DFT results

cubic Rb$_{2}$SCl$_{6}$ (Fm-3m, no. 225) | r2SCAN+SOC | hole mass (harmonic mean over directions): 2.188 m_e
Na2RuO2Cl4 (I4/mmm) | DFT (LDA) (remark: doubtful) | hole mass (harmonic mean over directions): 1.931 m_e
monoclinic BaPb$_{2}$SnTe$_{4}$ (P2/m, no. 10) | DFT (r2SCAN) (remark: doubtful) | hole mass (harmonic mean over directions): 0.130 m_e
orthorhombic Cd$_{2}$HgZnSe$_{2}$S$_{2}$ (Pmm2, no. 25) | GLLB-SC | hole mass (harmonic mean over directions): 0.262 m_e
tetragonal Cu$_{2}$ZnI$_{4}$ (I-42m, no. 121) | GFN1-xTB (tight binding) | hole mass (harmonic mean over directions): 1.030 m_e | shear modulus (Hill average): 11.78 GPa | Young's modulus (Hill average): 29.49 GPa | elastic constant C11: 28.62 GPa | elastic constant C12: 14.84 GPa
tetragonal In$_{2}$TeS$_{4}$ (I4/m, no. 87) | DFT (r2SCAN) | hole mass (harmonic mean over directions): 2.331 m_e
monoclinic PbCd$_{3}$Se$_{2}$Te$_{2}$ (Cm, no. 8) | DFT (PBEsol) | hole mass (harmonic mean over directions): 0.526 m_e | shear modulus (Hill average): 9.69 GPa | Young's modulus (Hill average): 26.44 GPa | Poisson's ratio (Hill average): 0.364 | longitudinal speed of sound in a polycrystal: 2.696 km/s | transverse speed of sound in a polycrystal: 1.247 km/s
tetragonal Cd$_{2}$GeSiP$_{4}$ (I-4, no. 82) | SOGGA | hole mass (harmonic mean over directions): 0.241 m_e
rhombohedral Ga$_{4}$Al$_{3}$As$_{7}$ (R3m, no. 160) | DFT (r2SCAN) | hole mass (harmonic mean over directions): 0.197 m_e
Pb2Cd2S3Te (R3m) | revTPSS | hole mass (harmonic mean over directions): 0.933 m_e
monoclinic Pb$_{2}$Zn$_{2}$Se$_{3}$Te (C2, no. 5) | vdW-DF (remark: doubtful) | hole mass (harmonic mean over directions): 0.885 m_e
RaMgBiH (P3m1) | mTASK | hole mass (harmonic mean over directions): 0.398 m_e
tetragonal In$_{2}$S$_{2}$Se (I4$_{1}$md, no. 109) | DFT (PBEsol) (remark: doubtful) | hole mass (harmonic mean over directions): 0.726 m_e
orthorhombic Cu$_{2}$TiTe$_{3}$ (Imm2, no. 44) | optPBE-vdW (remark: doubtful: the gap is so narrow that the bands may be inverted) | hole mass (harmonic mean over directions): 0.505 m_e
orthorhombic Li$_{5}$NI$_{2}$ (Immm, no. 71) | DFT (PBEsol) (remark: doubtful) | hole mass (harmonic mean over directions): 2.920 m_e
orthorhombic NaLiCu$_{2}$Br$_{4}$ (I222, no. 23) | DFT (PBEsol) (remark: doubtful: it relaxed to a cell whose proportions differ from the given one's by over 8%) | hole mass (harmonic mean over directions): 0.954 m_e | shear modulus (Hill average): 3.50 GPa | Young's modulus (Hill average): 9.67 GPa | Poisson's ratio (Hill average): 0.382 | longitudinal speed of sound in a polycrystal: 2.134 km/s
tetragonal KCl$_{2}$F (P4/mmm, no. 123) | TASK (remark: doubtful) | hole mass (harmonic mean over directions): 2.185 m_e
trigonal Be$_{2}$PbZnTe$_{4}$ (P3m1, no. 156) | r2SCAN+D3(BJ) | hole mass (harmonic mean over directions): 0.395 m_e
cubic Sr$_{3}$PCl$_{3}$ (Pm-3m, no. 221) | DFT (r2SCAN) | hole mass (harmonic mean over directions): 0.461 m_e
GeSn2Se6 (C2/m) | SCAN+rVV10 (remark: doubtful) | hole mass (harmonic mean over directions): 0.437 m_e
tetragonal Cd$_{4}$S$_{2}$SeTe (I-42m, no. 121) | r2SCAN+rVV10 | hole mass (harmonic mean over directions): 0.269 m_e
MgCdZn2Te4 (R3m) | r2SCAN+D3(BJ)-ATM | hole mass (harmonic mean over directions): 0.309 m_e
tetragonal Rb$_{4}$Li$_{4}$TeSe$_{3}$ (I4mm, no. 107) | mBEEF (remark: doubtful) | hole mass (harmonic mean over directions): 1.050 m_e
monoclinic PdTeO$_{4}$ (C2/c, no. 15) | DFT (LDA) (remark: doubtful) | hole mass (harmonic mean over directions): 3.225 m_e